| compound | symmetry | system | functional | Ir IS vs. Ir metal [mm/s] |
|---|---|---|---|---|
| tetragonal Ir₂RhHf | P4/mmm | 193Ir Mössbauer spectrum | DFT-r2SCAN | 0.75 |